Computed values

Within r2SCAN, NiPt (Cmmm) is found to have a Ni 3d orbital occupancy per atom of 8.8, a Ni 3d-band center vs. EF (occupied states) of -2.14 eV, a Pt 5d orbital occupancy per atom of 9.0 and a Pt 5d-band center vs. EF (occupied states) of -3.84 eV.